Computed values

rhombohedral RuSrS2 (space group R-3m) by DFT (r2SCAN) -> density 5.56 g/cm³, energy above competing phases 259 meV/atom, cohesive energy 4.74 eV/atom
orthorhombic GaAuBa (space group Pnma) by DFT (r2SCAN) -> density 8.62 g/cm³, energy above competing phases 100 meV/atom, cohesive energy 3.40 eV/atom, states at Fermi level 0.29 per eV per atom
hexagonal ReNaN2 (space group P6_3/mmc) by DFT (r2SCAN) -> density 9.32 g/cm³, energy above competing phases 22 meV/atom, cohesive energy 5.02 eV/atom
tetragonal LaNaSiSe4 (space group I-4) by r2SCAN+rVV10 -> density 4.62 g/cm³, energy above competing phases 78 meV/atom, cohesive energy 4.33 eV/atom